{"formula": "ZrMoSi", "sg": "P-62m, No. 189", "xc": "HSE12s", "near-Fermi-level density of states (DOS, window half-width ≈ 0.2 eV) [states/eV per atom]": 0.904}
{"formula": "Pt2AgAu", "sg": "P2/m", "case": "+1% biaxial strain in the (001) plane", "xc": "rev-vdW-DF2", "near-Fermi-level density of states (DOS, window half-width ≈ 0.2 eV) [states/eV per atom]": 0.543, "mean carrier speed at the Fermi energy [10⁵ m/s]": 5.680, "energy relative to the unstrained structure [meV/atom]": 3.237, "mean in-plane stress (negative in compression) [GPa]": 3.035}
{"formula": "Mo5Ru3", "sg": "P4/mmm, No. 123", "case": "in the Ta5Ru3 lattice", "xc": "HSE06 hybrid DFT", "near-Fermi-level density of states (DOS, window half-width ≈ 0.2 eV) [states/eV per atom]": 0.856}
{"formula": "ZrSnSe3Te", "sg": "P3m1, No. 156", "case": "in the ZrPtSe3Te lattice", "xc": "LDA+SOC", "near-Fermi-level density of states (DOS, window half-width ≈ 0.2 eV) [states/eV per atom]": 0.245}
{"formula": "ZrAl3-type Pd3In", "sg": "I4/mmm", "case": "+2% biaxial strain in the (100) plane", "xc": "r2SCAN meta-GGA", "remark": "doubtful: the average over energy may be far from the value at the Fermi level itself, and can even change the other way", "near-Fermi-level density of states (DOS, window half-width ≈ 0.2 eV) [states/eV per atom]": 0.336}
{"formula": "MgRh2O6", "sg": "P-31m", "xc": "rev-vdW-DF2", "near-Fermi-level density of states (DOS, window half-width ≈ 0.2 eV) [states/eV per atom]": 0.880}
{"formula": "TaNbAl6", "sg": "P4/mmm", "case": "on the lattice of TaNbW6", "xc": "HSE06 hybrid DFT", "near-Fermi-level density of states (DOS, window half-width ≈ 0.2 eV) [states/eV per atom]": 0.848}
{"formula": "Sb3AlN3P", "sg": "P3m1, No. 156", "case": "in the In3AlN3P lattice", "xc": "HSE06 hybrid DFT", "near-Fermi-level density of states (DOS, window half-width ≈ 0.2 eV) [states/eV per atom]": 0.255}
{"formula": "IrAl5", "sg": "Pmmm, No. 47", "case": "(010)-plane biaxial strain: +0.8%", "xc": "r2SCAN meta-GGA", "near-Fermi-level density of states (DOS, window half-width ≈ 0.2 eV) [states/eV per atom]": 0.340, "energy relative to the unstrained structure [meV/atom]": 1.302, "mean in-plane stress (negative in compression) [GPa]": 1.701}
{"formula": "ZrTiPd", "sg": "P4/nmm, No. 129", "xc": "DFT (PBEsol)", "near-Fermi-level density of states (DOS, window half-width ≈ 0.2 eV) [states/eV per atom]": 0.838, "Hill-averaged shear modulus G_H [GPa]": 47.50, "Young's modulus (Voigt–Reuss–Hill average) [GPa]": 128.3, "elastic stiffness c11 [GPa]": 203.8, "elastic stiffness c12 [GPa]": 97.77, "elastic stiffness c13 [GPa]": 130.3}
{"formula": "MgRhZn", "sg": "Amm2, No. 38", "case": "(100)-plane biaxial strain: +1%", "xc": "v2-sregTM", "near-Fermi-level density of states (DOS, window half-width ≈ 0.2 eV) [states/eV per atom]": 0.259}
{"formula": "NbSi", "sg": "Cmcm", "xc": "DFT-LDA", "near-Fermi-level density of states (DOS, window half-width ≈ 0.2 eV) [states/eV per atom]": 0.563, "mean carrier speed at the Fermi energy [10⁵ m/s]": 4.994}
{"formula": "Rb2NaCaF6", "sg": "Fm-3m, No. 225", "case": "at 9 GPa", "xc": "DFT-LDA", "remark": "doubtful: a missing or small moment may come from starting with too little spin, or none", "near-Fermi-level density of states (DOS, window half-width ≈ 0.2 eV) [states/eV per atom]": 1.746}
{"formula": "ZrTiGe", "sg": "I4/mmm, No. 139", "xc": "vdW-DF2", "near-Fermi-level density of states (DOS, window half-width ≈ 0.2 eV) [states/eV per atom]": 1.087, "structural energy difference relative to the P-62m form [meV/atom]": 8.67}
{"formula": "rock-salt indium monoselenide", "sg": "Fm-3m, No. 225", "case": "+2.25% (001) biaxial strain, out-of-plane dimension fixed", "xc": "DFT (PBEsol)", "near-Fermi-level density of states (DOS, window half-width ≈ 0.2 eV) [states/eV per atom]": 0.500, "mean carrier speed at the Fermi energy [10⁵ m/s]": 8.330, "energy relative to the unstrained structure [meV/atom]": 9.738, "mean in-plane stress (negative in compression) [GPa]": 2.524}
{"formula": "YAg2In4", "sg": "P4/mmm, No. 123", "xc": "WC", "near-Fermi-level density of states (DOS, window half-width ≈ 0.2 eV) [states/eV per atom]": 0.411}